Calculated properties

## substitutional W (Ni site) at the (110) twin boundary of NiSi in the MnP structure, number of solute atoms per unit GB area = 1.47 nm⁻²
GGA-PBEsol results
remark: not checked against measurements
E<sub>seg</sub> (best site, relative to the matching site in bulk NiSi, negative if bound): -0.41 eV